Simulation summary

orthorhombic LaTaO4, native Ta interstitial / DD-RSH-CAM (remark: The perfect crystal gains by a distortion that a defect or a carrier set off in another calculation, so it is probably unstable at 0 K, and these numbers are for the undistorted form) / (5+/4+) level relative to the valence band maximum 4.94 eV / (5+/4+) level's depth below the conduction band minimum 1.21 eV / (4+/2+) level relative to the valence band maximum 5.08 eV / (4+/2+) level's depth below the conduction band minimum 1.06 eV / (2+/+) level relative to the valence band maximum 5.16 eV / (2+/+) level's depth below the conduction band minimum 0.98 eV
MnRuO4 [I41md], (100) surface, ending in O over MnRuO2 / r2SCAN meta-GGA / specific surface energy 1.11 J/m^2
Sr2CaAg2Al7(10-11) surface [R-3m, #166], terminated by half a plane of Ca, with Al beneath / r2SCAN meta-GGA / specific surface energy 0.84 J/m^2
Ga0.733Bi1.267Te3 [R-3m, #166], chemically disordered alloy / HSE06 hybrid DFT (remark: The cell didn't keep the structure that is given, since its atoms moved up to 1.1 Å from their sites, so its values are those of a distorted form) / calculated band gap 1.31 eV